Calculations on the 193Ir Mössbauer parameters of Sc2RhIr (space group Fm-3m) with DFT (r2SCAN) yield an isomer shift at Ir nuclei with respect to a metallic Ir absorber of 1.51 mm/s and an iridium quadrupole splitting Δ of 0.00 mm/s.

With DFT (r2SCAN), we obtain for the 193Ir Mössbauer parameters of Ba2IrGa3 (space group P63/mmc) an isomer shift at Ir nuclei with respect to a metallic Ir absorber of 0.01 mm/s.

With DFT (r2SCAN), we obtain for the 193Ir Mössbauer parameters of HfIrPdZn (space group I-4m2) an isomer shift at Ir nuclei with respect to a metallic Ir absorber of 0.50 mm/s.

With DFT (r2SCAN), we obtain for the 193Ir Mössbauer parameters of Cr2IrC (space group R3m) an isomer shift at Ir nuclei with respect to a metallic Ir absorber of 0.62 mm/s.